Crystal, Theory, "Shortest N-Ir distance (adsorbate N, surface Ir) [Å]", Intra-adsorbate N–N bond length [Å]
N₂ on Ir(111), rev-vdW-DF2, 1.93, 1.12